Simulation summary

formula; symmetry; functional; density [g/cm³]; energy above competing phases [meV/atom]; cohesive energy [eV/atom]
As1 Mg4 Sb2 Tl1; P4/mmm; r²SCAN; 4.62; 68; 2.56
Hg3 O5 S1; C2; r²SCAN; 7.55; 75; 2.89